Calculated properties

| compound | system | theory | remark | result |
|---|---|---|---|---|
| silicon (100) surface in the 2×1 reconstruction with one hydrogen atom at each end of every dimer | etch step (*Si)2(*SiH)SiF + HF(g) + H2O(g) → (*Si)2SiF2 + *SiH2 + H2O(g) (HF breaking the Si-Si dimer bond, with H2O as the proton's relay; biaxially strained by -2%), periodic slab with a lateral area of 1.14 nm² | HSE06-D3(BJ)//r2SCAN+rVV10 with a ωB97M-V cluster correction | not checked against measurements | combined adsorption energy E$_{ads}$ of both molecules in the pre-reaction complex (negative if favourable) -0.73 eV; E$_{rxn}$ (non-interacting products minus non-interacting reactants) -1.53 eV; ΔE$_{rxn}$ from isolated reactants to adsorbed products (before desorption) -1.73 eV; energy required to desorb the volatile reaction product 0.20 eV |
| NH$_{2}$ adsorbate on a clean TiSi$_{2}$(001) substrate (C54 phase) | adsorbed as the whole molecule, 0.64 per square nanometre | RPA@PBEsol//r2SCAN+rVV10 | not checked against measurements; the thin slab distorts; the surface is metastable, as it has a lower form | adsorbate binding energy E$_{b}$ (more negative = stronger binding) -3.50 eV |